First-principles data

We ran DD-RSH-CAM on the C interstitial (C_i) in β-Ga2O3 (C2/m, #12) (remark: a lower state may be missing; a charge may not be stable; the host's gap may be too wide; this method missed its lab check) and found that its transition level above valence band (0/-1) is 4.80 eV, its transition level below conduction band (0/-1) is 0.93 eV, its transition level above valence band (-1/-2) is 4.94 eV and its transition level below conduction band (-1/-2) is 0.78 eV. When N replacing O next to a missing Zn atom (NO–VZn) in wurtzite OZn (total magnetization (μB): 1 for q = 0, 2 for q = -1, metastable minimum for q = 0) is calculated with HSE06 (remark: one charge is never the lowest (negative U); may be a broken-symmetry spin state), the transition level above valence band (0/-1) is 0.73 eV and the transition level below conduction band (0/-1) is 1.81 eV. We ran DD-RSH-CAM on Ir replacing Mg (IrMg) in Al2MgO4 spinel (Fd-3m, #227) (remark: spin-orbit coupling matters here, and is left out; less sure for a partly filled d or f shell; the host's gap may be too wide) and found that its transition level above valence band (+3/+2) is 2.29 eV, its transition level below conduction band (+3/+2) is 6.94 eV, its transition level above valence band (+2/+1) is 3.14 eV, its transition level below conduction band (+2/+1) is 6.09 eV, its transition level above valence band (+1/0) is 3.97 eV and its transition level below conduction band (+1/0) is 5.27 eV. We ran r²SCAN with HSE06 band edges on the Cl interstitial (Cl_i) in AlAs8Ga7 (F-43m, #216) (chemically ordered alloy) (remark: a lower state may be missing; spin-orbit coupling matters here, and is left out) and found that its transition level above valence band (+1/-1) is 0.91 eV and its transition level below conduction band (+1/-1) is 0.58 eV. When the Ta interstitial (Ta_i) in As2Se3 (C2/m, #12) is calculated with r²SCAN+rVV10 with HSE06 band edges (remark: a lower state may be missing; the guest may have taken a host atom's site; spin-orbit coupling matters here, and is left out; less sure for a partly filled d or f shell; a charge may not be stable; this method missed its lab check), the transition level above valence band (+4/+3) is 0.13 eV and the transition level below conduction band (+4/+3) is 0.93 eV. Experiment gives AsGa (F-43m) a defect level above the valence band of 0.52 eV (for Fe, deep acceptor, Ga site) and a defect level below the conduction band of 0.85 eV (for Fe, 218 K, acceptor, substitutional, DLOS). We ran r2SCAN on Fe replacing Ga (FeGa) in zinc-blende AsGa (spin state with total moment 5 μB for defect charge 0 and 4 μB for defect charge -1) (remark: this method missed its lab check) and found that its transition level above valence band (0/-1) is 0.48 eV and its transition level below conduction band (0/-1) is 0.47 eV. When Ti replacing Al (TiAl) in Al3InP4 (P-43m, #215) (chemically ordered alloy) is calculated with DD-RSH-CAM (remark: less sure for a partly filled d or f shell; this method missed its lab check), the transition level above valence band (+1/0) is 0.68 eV, the transition level below conduction band (+1/0) is 1.87 eV, the transition level above valence band (0/-1) is 2.01 eV and the transition level below conduction band (0/-1) is 0.54 eV. When La interstitial in a-Si4O5N2 (ensemble mean over amorphous models, lowest-energy site in each) is calculated with DD-PBE0 on r²SCAN geometries (remark: not checked against measurements; a learned potential made the glass), the transition level above valence band (+3/+1) is 2.74 eV. When interstitial P in MgZn3Se4 (P-43m) (an ordered alloy) is calculated with r²SCAN with HSE06 band edges (remark: a lower state may be missing; the guest may have taken a host atom's site; a charge may not be stable; an unsure finite-size correction; the host's gap may be too narrow), the transition level above valence band (+3/+1) is 0.25 eV and the transition level below conduction band (+3/+1) is 2.39 eV. We ran r²SCAN with HSE06 band edges on Pt replacing Hf (PtHf) in HfO4Zr (Cmmm, #65) (remark: spin-orbit coupling matters here, and is left out; less sure for a partly filled d or f shell; a charge may not be stable; the host's gap may be too narrow) and found that its transition level above valence band (0/-1) is 3.25 eV, its transition level below conduction band (0/-1) is 2.05 eV, its transition level above valence band (-1/-2) is 3.39 eV and its transition level below conduction band (-1/-2) is 1.91 eV. We ran DD-r²SCAN on Ir replacing Zr (IrZr) in monoclinic O2Zr (spin state with total moment 2 μB for defect charge +1 and 1 μB for defect charge 0) (remark: the spin is unsure) and found that its transition level above valence band (+1/0) is 2.08 eV and its transition level below conduction band (+1/0) is 3.93 eV. In experiments on SZn (phase not stated), the defect level above the valence band is 550 meV (for P, acceptor). We ran HSE06 on P replacing S (PS) in zinc-blende SZn (F-43m, #216) (spin state with total moment 1 μB for defect charge 0 and 0 μB for defect charge -1) and found that its transition level above valence band (0/-1) is 0.83 eV and its transition level below conduction band (0/-1) is 2.54 eV. We ran r²SCAN+rVV10 with HSE06 band edges on the Ni interstitial (Ni_i) in orthorhombic Sb2Se3 (remark: a lower state may be missing; less sure for a partly filled d or f shell; a charge may not be stable) and found that its transition level above valence band (+2/+1) is 0.23 eV and its transition level below conduction band (+2/+1) is 1.18 eV. We ran r2SCAN on an extra Ge atom in amorphous TiO2 (mean over cells' lowest sites) (remark: not checked against measurements; a learned potential made the glass; a charge between them is left out, as it didn't stay on the guest) and found that its transition level above valence band (+4/+2) is 2.39 eV. When Pd replacing Zr (PdZr) in O4SiZr (I41/amd, #141) is calculated with r²SCAN with HSE06 band edges (remark: less sure for a partly filled d or f shell; an unsure finite-size correction; the host's gap may be too narrow), the transition level above valence band (-2/-3) is 5.02 eV and the transition level below conduction band (-2/-3) is 1.43 eV. We ran r2SCAN on Cl replacing O next to a missing Al atom (ClO–VAl) in corundum (Al2O3) (lowest formation energy configuration for each q) (remark: the spin is unsure; not checked against measurements) and found that its transition level above valence band (0/-1) is 0.67 eV, its pressure coefficient of the transition level's height above the valence band (0/-1) is 4 meV/GPa and its pressure coefficient of the transition level's depth below the conduction band (0/-1) is 46 meV/GPa. When an extra Ag atom in organosilicate glass (SiCOH) with one methyl group to each Si (ensemble mean over amorphous models, lowest-energy site in each) is calculated with PBEsol on r²SCAN geometries (remark: not checked against measurements; the glass is a bond-switching model; charge or spin leaves the guest in some cells; inside a band), the transition level above valence band (+2/+1) is -1.11 eV. We ran DD-r²SCAN on Ir replacing Ti (IrTi) in rutile (O2Ti) (spin state with total moment 3 μB for defect charge +2 and 2 μB for defect charge +1) (remark: depends on the cell's size) and found that its transition level above valence band (+2/+1) is 1.10 eV and its transition level below conduction band (+2/+1) is 2.38 eV. When Fe replacing Y (FeY) in Al5O12Y3 garnet is calculated with HSE06 (remark: less sure for a partly filled d or f shell; a charge may not be stable; the carriers may be the host's own; the host's gap may be too narrow; this method missed its lab check), the transition level above valence band (-1/-2) is 6.27 eV and the transition level below conduction band (-1/-2) is 0.01 eV. We ran DD-r²SCAN on Nb on In's site in zinc-blende InP (F-43m) (net spin 1 μB at charge +1 and 2 μB at charge 0) and found that its transition level above valence band (+1/0) is 0.63 eV and its transition level below conduction band (+1/0) is 0.85 eV. We ran DD-RSH-CAM on Mo replacing Zn (MoZn) in S3SeZn4 (P-43m, #215) (chemically ordered alloy) (remark: less sure for a partly filled d or f shell) and found that its transition level above valence band (+2/+1) is 1.27 eV, its transition level below conduction band (+2/+1) is 2.44 eV, its transition level above valence band (+1/0) is 2.10 eV, its transition level below conduction band (+1/0) is 1.60 eV, its transition level above valence band (0/-1) is 3.04 eV and its transition level below conduction band (0/-1) is 0.67 eV. When Al replacing Si next to the H interstitial (Al_Si–H_i) in 4H-CSi (Si(k) site, total magnetization 1 μ_B (q = -1) and 0 μ_B (q = -2)) is calculated with r2SCAN (remark: one charge is never the lowest (negative U); the pair isn't bound at some charges; this method missed its lab check), the transition level above valence band (-1/-2) is 1.23 eV and the transition level below conduction band (-1/-2) is 1.37 eV. When the Au interstitial (Au_i) in rhombohedral FOY is calculated with r²SCAN with HSE06 band edges (remark: a lower state may be missing; the guest may have taken a host atom's site; spin-orbit coupling matters here, and is left out; less sure for a partly filled d or f shell; the host's gap may be too narrow), the transition level above valence band (+1/-1) is 4.20 eV and the transition level below conduction band (+1/-1) is 2.44 eV. When Au_ad on free-standing ML WSi2N4 is calculated with dielectric-dependent range-separated hybrid r²SCAN (remark: a charge is only barely stable; such values missed their lab check), the transition level above valence band (+1/0) is 0.12 eV, the transition level below conduction band (+1/0) is 3.14 eV and the transition level relative to the vacuum level (+1/0) is -5.67 eV.